Computed values

| formula | space group | case | theory | remark | result |
|---|---|---|---|---|---|
| vapor-phase ligand metathesis of Rh(CH2CHCH2)3 with SiH2Cl2 giving RhH(CH2CHCH2)2 and SiHCl2CH2CHCH2 | - | - | transition-state theory with Eckart tunneling on ωB97M-V//ωB97X-D3(BJ) | not checked against measurements; part of the path wasn't followed, so the barrier may be higher | decadic logarithm of the reaction rate constant in cm³ per molecule per second at 100 °C in the high-pressure limit -26.1; decadic logarithm of the reaction rate constant in cm³ per molecule per second at 200 °C in the high-pressure limit -23.9; decadic logarithm of the reaction rate constant in cm³ per molecule per second at 300 °C in the high-pressure limit -22.4; decadic logarithm of the reaction rate constant in cm³ per molecule per second at 400 °C in the high-pressure limit -21.3 |
| Al (aluminum) | Fm-3m | suspended (110)-oriented film, 1.83 nm in thickness,, 13 ML, T = 300 K, I ∥ [001] | RPBE on rescaled r2SCAN geometries | not checked against measurements | ballistic conductance per unit width for a Fermi level shift of -0.2 eV 27.9 G₀/nm; ballistic conductance per unit width for a Fermi level shift of -0.1 eV 28.5 G₀/nm; ballistic conductance per unit width for a Fermi level shift of +0.1 eV 31.2 G₀/nm; ballistic conductance per unit width for a Fermi level shift of +0.2 eV 30.7 G₀/nm |
| gaseous GeHMe2Cl | - | name: chlorodimethylgermane | ωB97X-D3(BJ) | - | stockholder (Hirshfeld) charge on Ge 0.39 e; Hirshfeld net atomic charge of the lone H substituent at the central Ge -0.06 e; charge per CH3 ligand (Hirshfeld) -0.06 e; stockholder (Hirshfeld) charge on Cl -0.20 e |
| perovskite BaZrO3:Ca (2 Ca_Ba per 8 f.u.) | - | one SQS supercell at zero stress, Pmm2 symmetry, apc ≤ bpc ≤ cpc | r2SCAN+rVV10 | not checked against measurements; the perovskite cell's tilts and polarity may come from its cation order; the cell is polar, so this may be a frozen ferroelectric's response; includes local shifts around the defects | ionic polarization calculated from formal charges 6.8 μC cm⁻² |